Simulation summary

We ran PBE0-D4//rev-vdW-DF2 on the direct conversion of solid Ta2Br10 into Ta2Br10 vapor (3 formula units per primitive cell of the C2/m molecular crystal) (remark: the same calculation in rev-vdW-DF2 missed its lab check on differences between like compounds) and found that its static-lattice sublimation energy is 144.7 kJ mol⁻¹, its Δ_subH at 298 K is 139.7 kJ mol⁻¹ and its D4 dispersion contribution to the static sublimation energy is 165.0 kJ mol⁻¹.
When solid C20H40Cl2N4Si2 (SMILES CC(C)(C)N1C=CN(C(C)(C)C)[Si]1(Cl)[Si]1(Cl)N(C(C)(C)C)C=CN1C(C)(C)C) (4 formula units per primitive cell of the P21/c molecular crystal) is calculated with r2SCAN-D4//rev-vdW-DF2 (remark: the same calculation in rev-vdW-DF2 missed its lab check on differences between like compounds), the static-lattice sublimation energy is 118.7 kJ mol⁻¹, the ΔH_sub(298 K) estimated as ΔE_static − 2RT is 113.8 kJ mol⁻¹ and the D4 dispersion contribution to the static sublimation energy is 88.0 kJ mol⁻¹.
We ran r2SCAN-D4//rev-vdW-DF2 on solid Ru(tfac)2(CO)2 (P-1 molecular crystal, primitive cell of 2 formula units, disorder represented by an ordered model) (remark: the same calculation in rev-vdW-DF2 missed its lab check on differences between like compounds) and found that its static-lattice sublimation energy is 104.0 kJ mol⁻¹, its Δ_subH at 298 K is 98.8 kJ mol⁻¹ and its D4 dispersion contribution to the static sublimation energy is 63.9 kJ mol⁻¹.
When solid Mo(C5Me5)(NtBu)Cl2 (molecular solid, space group P212121, 4 formula units in the primitive cell) is calculated with rev-vdW-DF2 (remark: this method missed its lab check on differences between like compounds; this functional's sublimation energies depend on the pseudopotentials), the static-lattice sublimation energy is 114.6 kJ mol⁻¹, the ΔH_sub(298 K) estimated as ΔE_static − 2RT is 109.6 kJ mol⁻¹, the static sublimation energy without molecular relaxation is 120.8 kJ mol⁻¹ and the energy change on relaxing an isolated molecule from its crystal geometry is -6.2 kJ mol⁻¹.